Simulation summary

hydroxylated α-cristobalite SiO2(101) with 4.9 single silanols per nm², reaction O-H* + SbI3 → O-SbI2* + HI (first ligand exchange), surface cell area 1.63 nm² | rev-vdW-DF2//r2SCAN+rVV10 (remark: not checked against measurements) | adsorption energy of the reactant before it reacts (negative values mean binding) -0.68 eV | reaction energy from separated reactants to separated products 0.51 eV | E(separated products, best site found) − E(separated reactants) 0.30 eV | E(adsorbed products) − E(separated reactants), before desorption 0.12 eV | E_des of the gaseous product 0.39 eV
(100) HfF4 surface, ligand transfer F* + TiCl4 → Cl* + TiFCl3, which hands Cl to a top Hf atom (originally bonded to 6 F; already with 2 Cl in place of as many F), surface unit cell of 1.52 nm² | r2SCAN+rVV10 (remark: not checked against measurements) | ΔE_ads before reaction (negative if bound) -0.99 eV
hydroxylated m-ZrO2(-111), 2.3 terminal OH, 2.3 bridging OH and 2.3 H2O nm⁻², etch step HF(g) → F (on 1 Zr) + H (on 1 O) (HF splitting its H-F bond, starting over Zr and O), 1.33 nm² supercell | rev-vdW-DF2//r2SCAN+rVV10 (remark: not checked against measurements) | ΔE_ads prior to reaction (< 0 when bound) -0.72 eV | product energy relative to the separated reactants -1.38 eV | energy change for the same dissociation from isolated reactants to the lowest-energy product found, in any bonding arrangement -1.44 eV
Ge(111), with one H on each top Ge atom, etch step (*Ge)GeF3 + H2O(g) → *GeH + GeF3(OH)(g) (H2O breaking the last Ge-Ge back bond), 1.25 nm² cell | HSE06-D3(BJ)//r2SCAN+rVV10 with a ωB97M-V cluster correction (remark: not checked against measurements) | ΔE_ads prior to reaction (< 0 when bound) -0.32 eV | reaction energy from separated reactants to separated products 0.70 eV | reaction energy ΔEr (free reactants to adsorbed products, desorption excluded) 0.42 eV | desorption energy of the gas-phase product 0.28 eV
4H-SiC(0001) surface with each topmost Si atom terminated by one H atom, etch step (*C)3Si(OH) + H2O(g) → (*C)2Si(OH)2 + *CH (H2O breaking the Si-C back bond), 0.98 nm² supercell | RPBE//r2SCAN+rVV10 (remark: not checked against measurements; on the hexagonally stacked one of this polytype's two terraces) | ΔE_ads prior to reaction (< 0 when bound) -0.14 eV | product energy relative to the separated reactants 2.03 eV
clean InP(110), reaction AlMe3 → AlMe2* + Me* (dissociative adsorption), surface cell area 1.47 nm² | rev-vdW-DF2//r2SCAN+rVV10 (remark: not checked against measurements) | adsorption energy of the reactant before it reacts (negative values mean binding) -1.19 eV | reaction energy from separated reactants to product -1.10 eV | reaction energy for the lowest-energy site found, from separated reactants to product -1.18 eV
clean InAs(110) surface, etch step HF(g) → F (on 1 In) + H (on 1 As) (HF splitting its H-F bond, starting over In and As), 1.57 nm² supercell | HSE06-D3(BJ)//r2SCAN+rVV10 (remark: not checked against measurements) | ΔE_ads prior to reaction (< 0 when bound) -0.50 eV | product energy relative to the separated reactants -0.29 eV | energy change for the same dissociation from isolated reactants to the lowest-energy product found, in any bonding arrangement -0.51 eV
β-ZrF4(-111), ligand transfer F* + Zn(CH3)2 → CH3* + ZnF(CH3), which hands CH3 to a top Zr atom (originally bonded to 6 F), 1.80 nm² cell | HSE06-D3(BJ)//r2SCAN+rVV10 (remark: not checked against measurements) | ΔE_ads before reaction (negative if bound) -0.58 eV | reaction energy from the separated reactants to the separated products 1.31 eV | energy of the adsorbed products relative to the separated reactants, before desorption 0.17 eV | desorption energy (E_des) of the gas-phase product 1.14 eV
bare Al(111), reaction Ni(CO)4 → Ni(CO)3* + CO* (dissociative adsorption), 1.10 nm² cell | r2SCAN+rVV10 (remark: not checked against measurements) | adsorption energy of the reactant before it reacts (negative values mean binding) -0.49 eV | reaction energy from separated reactants to product -0.83 eV | reaction energy for the lowest-energy site found, from separated reactants to product -0.90 eV
unpassivated surface of amorphous InGaZnO4, etch step Br2(g) → Br (on 1 In and 1 Zn) + Br (on 1 O) (Br2 breaking its Br-Br bond), 1.16 nm² supercell | r2SCAN+rVV10 (remark: not checked against measurements; one patch of a glass that a learned potential made) | ΔE_ads prior to reaction (< 0 when bound) -1.48 eV
fluorinated (-111) surface of monoclinic HfO2 with 18.3 F atoms per nm², ligand transfer F* + SnCl4 → Cl* + SnFCl3, which hands Cl to a top Hf atom (originally bonded to 5 F and 3 O), surface unit cell of 1.31 nm² | r2SCAN+rVV10 (remark: not checked against measurements; the starting site has a lower form; the surface is metastable, as it has a lower form) | ΔE_ads before reaction (negative if bound) -0.56 eV | reaction energy from the separated reactants to the separated products 0.75 eV | energy of the adsorbed products relative to the separated reactants, before desorption -0.51 eV | desorption energy (E_des) of the gas-phase product 1.26 eV
bromine-terminated silicon (111) with one Si-Br bond per top-layer atom, etch step (*Si)3SiBr + MeOH(g) → (*Si)3Si(OCH3) + HBr(g) (MeOH replacing Br), 1.15 nm² supercell | r2SCAN+rVV10 (remark: not checked against measurements) | ΔE_ads prior to reaction (< 0 when bound) -0.25 eV | reaction energy from separated reactants to separated products 0.07 eV | reaction energy ΔEr (free reactants to adsorbed products, desorption excluded) -0.15 eV | desorption energy of the gas-phase product 0.21 eV
5-coordinated surface site of ScF3 (100), ligand transfer F* + AlCl(CH3)2 → CH3* + AlFCl(CH3), which hands CH3 to a top Sc atom (originally bonded to 5 F; already with 1 CH3 in place of as many F), surface unit cell of 1.62 nm² | RPBE//r2SCAN+rVV10 (remark: not checked against measurements) | ΔE_ads before reaction (negative if bound) -0.89 eV
anatase TiO2(001) with 4.7 terminal OH groups per nm², hydroxylated, etch step *Ti + *OH + HF(g) → *Ti-F + H2O(g) (HF turning OH into H2O), surface unit cell of 1.28 nm² | r2SCAN+rVV10 (remark: not checked against measurements) | ΔE_ads before reaction (negative if bound) -0.75 eV | best-site net reaction energy including product desorption, relative to the separated reactants -0.47 eV | energy of the adsorbed products relative to the separated reactants, before desorption -0.45 eV
β-Si3N4(0001) with 6.0 NH2 and 6.0 NH per nm², reaction Si-N-H* + AlCl3 → Si-N-AlCl2* + HCl (next cycle's ligand exchange; following N-H* + SiCl4 → N-SiCl3* + HCl and then N-SiCl3* + NH3 → N-SiCl2(NH2)* + HCl and then N-SiCl2(NH2)* + NH3 → N-SiCl(NH2)2* + HCl and then N-SiCl(NH2)2* + NH3 → N-Si(NH2)3* + HCl; the grafted Si is bonded to one NH of the surface), 1.50 nm² cell | r2SCAN+rVV10 (remark: not checked against measurements) | ΔE_ads of the pre-reaction complex (negative when bound) -2.48 eV | reaction energy from separated reactants to separated products -1.32 eV | energy of reaction with all products still adsorbed, relative to the isolated reactants -1.73 eV | desorption energy E_des of the gaseous product 0.41 eV
clean mixed-dimer GaP(001)-(2×4) surface, reaction In(CH3)3(g) → In(CH3)2* + CH3* (dissociative adsorption; In(CH3)2 goes to the P atom and CH3 to the Ga atom) at the two atoms of one dimer (bare Ga and bare P), surface cell area 2.36 nm² | RPBE//r2SCAN+rVV10 (remark: not checked against measurements) | adsorption energy of the reactant before it reacts (negative values mean binding) -0.12 eV